DFT results

formula  space group  case  functional  remark  result
ordered Ga0.5Al0.5Sb (11-20) surface  R3m, rhombohedral  4.4 Å thick film  DFT-PBE  -  mean nearest-neighbour distance 2.645 angstrom; film thickness measured between the outermost atomic centers 2.798 angstrom; minimum interatomic distance 2.642 angstrom
rhenium antimonide (ReSb4)  P-1, triclinic  (010) face, 19.4 Å thick film  DFT-PBEsol  -  mean nearest-neighbour distance 2.631 angstrom; film thickness measured between the outermost atomic centers 17.41 angstrom; minimum interatomic distance 2.544 angstrom
lead cadmium telluride (Pb4CdTe5)  I4/m, tetragonal  (110) face, 21.2 Å thick film  DFT-r2SCAN  -  mean nearest-neighbour distance 3.042 angstrom; film thickness measured between the outermost atomic centers 19.57 angstrom; minimum interatomic distance 2.843 angstrom
AgAl  P-6m2  (11-20) surface, 10.4 Å film  DFT-PBE  -  mean nearest-neighbour distance 2.720 angstrom; film thickness measured between the outermost atomic centers 8.637 angstrom; minimum interatomic distance 2.663 angstrom
Ta (110) surface  Im-3m, cubic  13.9 Å thick film  DFT-PBEsol  -  mean nearest-neighbour distance 2.790 angstrom; film thickness measured between the outermost atomic centers 11.41 angstrom; minimum interatomic distance 2.764 angstrom
intermetallic AlWMo (100) surface  I4mm, tetragonal  6.5 Å thick film  DFT-r2SCAN  -  mean nearest-neighbour distance 2.546 angstrom; film thickness measured between the outermost atomic centers 5.240 angstrom; minimum interatomic distance 2.467 angstrom
intermetallic AgSn2 (110) surface  I4/mmm, tetragonal  11.4 Å thick film  DFT-PBEsol  -  mean nearest-neighbour distance 2.888 angstrom; film thickness measured between the outermost atomic centers 9.287 angstrom; minimum interatomic distance 2.854 angstrom
CsCl-type LaHg (110) surface  -  11.1 Å thick film  DFT-PBE  -  mean nearest-neighbour distance 3.305 angstrom; film thickness measured between the outermost atomic centers 8.264 angstrom; minimum interatomic distance 3.242 angstrom
hafnium molybdenum carbide (HfMoC)  P3m1, trigonal  (11-20) face, 7.8 Å thick film  DFT-PBE  -  mean nearest-neighbour distance 2.106 angstrom; film thickness measured between the outermost atomic centers 6.323 angstrom; minimum interatomic distance 1.991 angstrom
ZrMo2N3  P6322  (10-10) surface, 13.0 Å film  DFT (LDA)  -  mean nearest-neighbour distance 2.125 angstrom; film thickness measured between the outermost atomic centers 11.67 angstrom; minimum interatomic distance 2.032 angstrom
ordered CsCl0.2Br0.8 (100) surface  I4/m, tetragonal  16.9 Å thick film  DFT-PBEsol  -  mean nearest-neighbour distance 3.473 angstrom; film thickness measured between the outermost atomic centers 15.96 angstrom; minimum interatomic distance 3.382 angstrom
titanium aluminum arsenide (TiAlAs)  Fdd2, orthorhombic  (010) face, 11.1 Å thick film  DFT-PBE  -  mean nearest-neighbour distance 2.627 angstrom; film thickness measured between the outermost atomic centers 9.334 angstrom; minimum interatomic distance 2.562 angstrom
clausthalite (PbSe)  -  (110) face, 6.5 Å thick film  DFT-PBE  -  mean nearest-neighbour distance 3.027 angstrom; film thickness measured between the outermost atomic centers 4.211 angstrom; minimum interatomic distance 3.009 angstrom
Si9C (11-20) surface  R3m, rhombohedral  7.4 Å thick film  DFT-PBEsol  -  mean nearest-neighbour distance 2.182 angstrom; film thickness measured between the outermost atomic centers 6.639 angstrom; minimum interatomic distance 1.815 angstrom
tetragonal ZrO2 (100) surface  -  5.4 Å thick film  DFT-PBEsol  -  mean nearest-neighbour distance 2.056 angstrom; film thickness measured between the outermost atomic centers 3.809 angstrom; minimum interatomic distance 2.031 angstrom
tungsten phosphide (WP)  P-6m2, hexagonal  (11-20) face, 9.6 Å thick film  DFT-PBEsol  -  mean nearest-neighbour distance 2.421 angstrom; film thickness measured between the outermost atomic centers 8.469 angstrom; minimum interatomic distance 2.364 angstrom
SnZnTe2  R3m  sheet, 1 layer  PBE+D3(BJ)  -  mean nearest-neighbour distance 2.715 angstrom; thickness between the outermost atoms 5.101 angstrom; a 4.278 angstrom
titanium iridium oxide (TiIrO4)  I-4m2, tetragonal  (100) face, 3.9 Å thick film  DFT-PBE  -  mean nearest-neighbour distance 1.875 angstrom; film thickness measured between the outermost atomic centers 2.365 angstrom; minimum interatomic distance 1.754 angstrom
ordered LiZnP0.5As0.5 (11-20) surface  R3m, rhombohedral  6.2 Å thick film  DFT-PBE  -  mean nearest-neighbour distance 2.462 angstrom; film thickness measured between the outermost atomic centers 4.589 angstrom; minimum interatomic distance 2.369 angstrom
BaZnPF  P4/nmm  (100) surface, 8.3 Å film  DFT-PBE  -  mean nearest-neighbour distance 2.485 angstrom; film thickness measured between the outermost atomic centers 6.640 angstrom; minimum interatomic distance 2.348 angstrom
Ti2CN (11-20) surface  R-3m, rhombohedral  6.0 Å thick film  DFT (LDA)  -  mean nearest-neighbour distance 1.984 angstrom; film thickness measured between the outermost atomic centers 4.473 angstrom; minimum interatomic distance 1.952 angstrom
chromium silicide (CrSi2)  I4/mmm, tetragonal  (110) face, 10.9 Å thick film  DFT-PBE  doubtful  mean nearest-neighbour distance 2.441 angstrom; film thickness measured between the outermost atomic centers 8.781 angstrom; minimum interatomic distance 2.402 angstrom
magnesium indium aluminum oxide (MgInAlO4)  R3m, rhombohedral  (11-20) face, 8.2 Å thick film  DFT-PBEsol  -  mean nearest-neighbour distance 1.914 angstrom; film thickness measured between the outermost atomic centers 6.857 angstrom; minimum interatomic distance 1.775 angstrom
MoGeSi (100) surface  I4mm, tetragonal  9.8 Å thick film  DFT-PBE  -  mean nearest-neighbour distance 2.604 angstrom; film thickness measured between the outermost atomic centers 8.338 angstrom; minimum interatomic distance 2.533 angstrom
InTe  I4/mcm  (101) surface, 8.1 Å film  DFT-PBEsol  -  mean nearest-neighbour distance 2.872 angstrom; film thickness measured between the outermost atomic centers 6.234 angstrom; minimum interatomic distance 2.658 angstrom
ordered In0.5Al0.5N (100) surface  Pna21, orthorhombic  8.6 Å thick film  DFT-PBE  -  mean nearest-neighbour distance 1.906 angstrom; film thickness measured between the outermost atomic centers 6.865 angstrom; minimum interatomic distance 1.774 angstrom
MnGa  P213  (001) surface, 9.4 Å film  DFT-PBEsol  -  mean nearest-neighbour distance 2.459 angstrom; film thickness measured between the outermost atomic centers 7.757 angstrom; minimum interatomic distance 2.419 angstrom
In2Ga2P3Bi (010) surface  Cm, monoclinic  6.1 Å thick film  DFT-PBEsol  -  mean nearest-neighbour distance 2.452 angstrom; film thickness measured between the outermost atomic centers 5.183 angstrom; minimum interatomic distance 2.330 angstrom
rock-salt ScSb  Fm-3m  (001) surface, 14.7 Å film  DFT-PBE  -  mean nearest-neighbour distance 2.905 angstrom; film thickness measured between the outermost atomic centers 12.05 angstrom; minimum interatomic distance 2.845 angstrom
wolframite NiWO4 (001) surface  -  7.4 Å thick film  DFT-PBEsol  -  mean nearest-neighbour distance 1.841 angstrom; film thickness measured between the outermost atomic centers 6.539 angstrom; minimum interatomic distance 1.765 angstrom
MoSTe  P-3m1, trigonal  isolated sheet, 3L  PBE+D3(BJ)  -  mean nearest-neighbour distance 2.515 angstrom; thickness between the outermost atoms 16.36 angstrom; average interlayer spacing 6.484 angstrom
PtGeO3 (010) surface  Cc, monoclinic  5.9 Å thick film  DFT-PBEsol  -  mean nearest-neighbour distance 1.869 angstrom; film thickness measured between the outermost atomic centers 4.548 angstrom; minimum interatomic distance 1.813 angstrom